Computed values

Compound, Symmetry, Case, Functional, Remark, Result
cubic Y2O3, "Ia-3, No. 206", "point defect V_O, charge -1, spin 1/2, about C1 symmetry, nucleus: Y with 5 O at 2.23 to 2.33 Å, 3.55 Å from the atom with the most spin", hybrid DFT (HSE06), "hardly checked against measurements for such a metal; the orbital term is left out, and may be large; the isotropic part lacks core polarization", smallest-magnitude principal value of the ⁸⁹Y hyperfine tensor 13.3 MHz; ⁸⁹Y principal hyperfine coupling constant (intermediate in magnitude) 14.5 MHz; ⁸⁹Y HFC principal value (largest in magnitude) 19.1 MHz
rutile TiO2, -, "point defect V_O, charge +1, spin 1/2, about Cs symmetry, nucleus: Ti with 6 O at 1.87 to 2.02 Å, 2.82 Å from the atom with the most spin", PBEsol on HSE06 geometries, not checked against measurements; the defect's images may have set the spin's place; its structure isn't quite that of the measured centre, ⁴⁷Ti QCC 26.1 MHz
amorphous SiBCN network in which 8% of the atoms are hydrogen (simulation cell Si28B24N54C8H10), -, "one H2 molecule, at the bottleneck of one cell, ring of 5 Si, 2 B and 7 N atoms, centered 1.68 Å from the nearest atom of the unperturbed glass, shortest contact H–H 1.81 Å", rev-vdW-DF2 on r²SCAN+rVV10 geometries, "not checked against measurements; the glass is a bond-switching model; for the intact gas, which may also react with the glass", "permeation activation energy EP (maximum along the most favorable pathway through the glass, measured from the free gas) 0.43 eV; migration barrier from the lowest-energy site to the highest saddle point on the most favorable path through the glass 0.60 eV"
the reaction Ru(acac)2(CO)2(g) + 5 H2(g) → Ru(s) + 6 CO(g) + 6 CH4(g), -, acac: acetylacetonate, optB88-vdW//rev-vdW-DF2, "this method missed its lab check, putting depositions too far uphill", "reaction energy from total electronic energies 2.01 eV; free energy of reaction, ΔGr, at 200 °C and a partial pressure of 1 bar for each gas -2.64 eV; free energy of reaction, ΔGr, at 300 °C and a partial pressure of 1 bar for each gas -3.63 eV; free energy of reaction, ΔGr, at 400 °C and a partial pressure of 1 bar for each gas -4.59 eV"
BeTe, "F-43m, No. 216", "γ-line for a rigid shift of 1/6[11-2] on the (111) plane, glide-set plane", DFT (r2SCAN), not checked against measurements, "γus (normal relaxation only) 841 mJ/m²; position of the unstable stacking fault as a fraction of the slip vector (normal relaxation only) 0.5; peak restoring shear stress from the GSFE curve, normal-only relaxation 12.41 GPa; GSFE at full slip (normal relaxation only) 27.7 mJ/m²"
gaseous Mo(O2CH), -, name: (formato)molybdenum, B2GP-PLYP-D3(BJ)//ωB97X-D3(BJ), not checked against measurements; a ground state's spin is unsure, adiabatic electron affinity 0.96 eV; vertical detachment energy (VDE) of the anion 1.44 eV
α-cristobalite SiO2(101) with 4.9 Q³ silanols/nm², -, "intact adsorbed SiCl2, adsorbate coverage of 0.61 per nm²", r²SCAN on r²SCAN+rVV10 geometries, "at best metastable, as a reacted form is lower", change in the vacuum energy level from the adsorbate-free to the adsorbate-covered surface 0.34 eV
bixbyite In2O3, -, "V_O-Ga_In, charge +2, on the In site with 6 O at 2.13 to 2.23 Å, atom: In with 5 O at 2.10 to 2.16 Å, 2.4 Å from the defect", DFT (r2SCAN), -, ground-state q_Bader(In) 1.87 e; defect-induced change in the Bader charge on indium -0.07 e
CH3CH(CH3)NH2 adsorbate on Rh(111), -, -, detailed balance with unit sticking on optB88-vdW//rev-vdW-DF2, the same calculation in rev-vdW-DF2 missed its lab check on binding energies, log10 of the desorption rate constant in s⁻¹ at 200 °C 1.9; log10 of the desorption rate constant in s⁻¹ at 300 °C 4.5; log10 of the desorption rate constant in s⁻¹ at 400 °C 6.3
amorphous HfO2 with a surface OH density of 6.7 nm⁻², -, "surface O atom (bonded to 3 Hf; 3.9 Å below the adsorbate-free surface's top heavy atom) beside intact adsorbed Si(OEt)4, adsorbate coverage of 0.84 per nm²", r²SCAN+rVV10, "one small patch, and a learned potential made the glass; a bond of the surface opens", shortest O–Hf bond length 2.02 Å; longest O-Hf bond distance 2.12 Å
"SiCl4 adsorbed on Si(100)-(2×1), with one Br on each dimer atom", -, "coverage 0.85 per nm², intact", RPA+rSE@PBEsol//r²SCAN+rVV10, not checked against measurements, adsorption energy (negative if bound) -0.30 eV
gas-phase reaction CH3CH(CH3)NHCCH → CH3CHCH3 + CHCNH, -, -, RPBE//PBE0-D3(BJ), not checked against measurements, reaction enthalpy at 298 K 213.2 kJ mol⁻¹
initially clean NiAl(110) after adsorption of 17.3 N atoms per nm², -, surface unit cell of 0.92 nm², r²SCAN+rVV10, "a rebuilt layer, which a real surface needn't reach; from a provisional projection", "mean N-Ni ICOHP (added N bonded to 3 Al and 2 Ni, with at least one of those over 0.6 Å above it) -2.43 eV; mean N-Ni bond order ICOBI (added N bonded to 3 Al and 2 Ni, with at least one of those over 0.6 Å above it) 0.34; mean N-Al ICOHP (added N bonded to 3 Al and 2 Ni, with at least one of those over 0.6 Å above it) -4.80 eV; mean N-Al bond order ICOBI (added N bonded to 3 Al and 2 Ni, with at least one of those over 0.6 Å above it) 0.50"
S substituting for Ti at the coincidence interface of C54 TiSi2(001) with Ti-terminated TiN(111), -, "one solute atom per 1.38 nm², matched at 7:19 surface cells, rotated by 4.2°, TiN strained by -3.1% and -3.6%, with a the shortest axis and c the longest", DFT-PBEsol, "the same calculation in r2SCAN missed its lab check; an idealized interface, with no sites tried inside the TiN; the host has moments that may be an artifact; the interface was relaxed in a higher electronic state; the conductor would break within itself first", "solute-induced change in the work of separation per solute atom in the Rice-Wang model, solute on the TiN side after fracture (negative = embrittling) -2.90 eV"
"first transition state in the aqueous cleavage of the Si-O bond of SiH-O at a corner of the cage Si4O6, whose other corners bear H (a cluster model of hydrogen silsesquioxane) by water (helped by H3PO4)", -, "3 further explicit waters, etchant at 1 mol/L, associative path; at this point: Si-O forms", B3LYP-D4/C-PCM, -, Si(central)–O(leaving) bond length 1.680 Å; imaginary frequency (absolute value) 72 cm-1; length of the forming Si–O bond 2.274 Å; angle of the bond being formed to the leaving-group bond 85 °
CH overlayer on Mo(111), -, 1.2 nm² surface supercell, optB88-vdW//rev-vdW-DF2, -, "E_f per adsorbate at 0.8 nm⁻² (average, referenced to CH4(g) and H2(g)) 0.63 eV; E_f per adsorbate at 3.3 nm⁻² (average, referenced to CH4(g) and H2(g)) 0.43 eV; E_f per adsorbate at 5.8 nm⁻² (average, referenced to CH4(g) and H2(g)) 0.41 eV"
fluorine transfer from adsorbed Ta(NH2)F5 to the N-terminated ε-TaN(10-11) surface to form adsorbed Ta(NH2)F4, -, -, rev-vdW-DF2, the path may not begin at the reactant's pose; the saddle is mainly another motion than the bond's breaking, "Ta-F bond length in the transition state (breaking bond) 2.43 Å; abs(ν_imag) at the TS, rigid slab 44 cm-1; Q_ads^TS (Bader, net) -1.23 e; E_ZPE(TS) − E_ZPE(IS) -0.02 eV"
amorphous In-Ga-Zn-O (In:Ga:Zn = 1:1:2), -, "H atom (neighbours Zn at 2.20 Å (which has 4 O), In at 2.25 Å (5 O); nearest O at 1.83 and 2.63 Å; H at 0.787 Å) at an O vacancy holding two H (charge +1; as H2; the missing O was bonded to 2 In and 2 Zn; nearest metals In at 2.1 Å, Zn at 2.3 Å, In at 2.6 Å, Zn at 3.0 Å and Ga at 3.4 Å)", HSE06 on r²SCAN geometries, a learned potential made the glass; it may ionize in a larger cell; this form is never the stable one in HSE06, atomic s spin population ρs in the PAW sphere 0.033 electrons
F + Os system (two neutral atoms in free space), -, "lowest-energy electronic solution found, vs. two non-interacting atoms", scalar-relativistic Hartree-Fock, "not checked against measurements; lacks spin-orbit coupling, which matters here", interatomic potential energy U(r) at r = 1.4 Å 5.171 eV; interatomic potential energy U(r) at r = 1.5 Å 1.525 eV; interatomic potential energy U(r) at r = 1.6 Å -0.437 eV
gas-phase dissociative electron attachment e⁻ + TaCl4(OPh) → TaCl3(OPh) + Cl⁻, -, -, ωB97M-V//ωB97X-D3(BJ), not checked against measurements, thermodynamic threshold energy at 0 K 0.22 eV
amorphous In-Ga-Zn oxide (In:Ga:Zn = 1:4:1), -, "O atom (neighbours Ga at 1.99 Å (which has 4 O), In at 2.10 Å (5 O), In at 2.19 Å (6 O), In at 2.23 Å (6 O); 2.78 Å from the defect) at an O vacancy (charge +1; the missing O was bonded to 2 Ga; nearest metals Ga at 1.9 Å, Ga at 2.4 Å, Zn at 2.7 Å, Ga at 2.9 Å and Zn at 3.0 Å)", DFT (r2SCAN), a learned potential made the glass; this form is never the stable one in HSE06, atomic s spin population ρs in the PAW sphere 0.010 electrons; atomic p spin population (PAW sphere) 0.050 electrons
"P-doped silica glass (PSG, atomic P/Si = 1/8, Si32P4O74 supercell)", -, "reaction P-O + HCl → P-Cl + H-O of one molecule with one P-O bond, for one 1.57 Å bond taken as typical, with O (linking 1 P and 1 Si at 134°) displaced from the attacked P (4-fold coordinated by O)", PBE0-D3(BJ) on r²SCAN+rVV10 geometries, the glass is a bond-switching model, calculated E_LUMO − E_HOMO at Γ for the starting cell without the molecule 7.79 eV; calculated Γ–Γ gap of the periodic cell at the reactant-complex geometry 7.80 eV; calculated E_LUMO − E_HOMO at Γ for the TS cell 5.90 eV; calculated Eg(Γ) of the product cell 7.91 eV
bare Cu(111) slab, -, "reaction Hf(NMe2)4 → C8H23HfN4* + H* (by C-H scission; Hf(NMe2)4 = tetrakis(dimethylamido)hafnium) at a full inhibitor layer of thiophene (bound by thiophene → C4H3S* + ½ H2; 4.7 per nm²), less one molecule per cell,, 1.48 nm² surface unit cell", r²SCAN+rVV10, -, C–H distance between the reacting atoms in the transition state 1.88 Å; H–Cu distance between the reacting atoms in the transition state 1.66 Å; C–Cu distance between the reacting atoms in the transition state 2.85 Å
gas-phase reaction Si(NMe2)3(OEt) → Si(NMe2)2(OEt) + NMe2, -, -, ωB97M-V//PBE0-D3(BJ), not checked against measurements, bond dissociation energy at 298 K (as an enthalpy) 428.7 kJ mol⁻¹; G(products) − G(reactants) at 298 K and 1 bar 366 kJ mol⁻¹; G(products) − G(reactants) at 500 K and 1 bar 323 kJ mol⁻¹; G(products) − G(reactants) at 700 K and 1 bar 282 kJ mol⁻¹